Simulation summary

formula  symmetry  case  theory  surface energy [J m-2]
(100)-oriented FeMnGe4 surface  I422  11.9 Å thick film  PBE  1.3